DFT results

PBEsol on HSE06 geometries gives Ga on Al's site next to a vacancy of Al in wurtzite AlN in P63mc (charge 0, spin 3/2, about Cs symmetry, nucleus: Al with 4 N at 1.86 to 1.89 Å, 1.86 Å from the atom with the most spin, mean of 2 alike, the lower in isotropic coupling's size of 2 such) (remark: the isotropic part lacks core polarization) an a_iso(²⁷Al) of -6.75 MHz and a ²⁷Al dipolar hyperfine coupling b (A∥ = a_iso + 2b) of 0.37 MHz.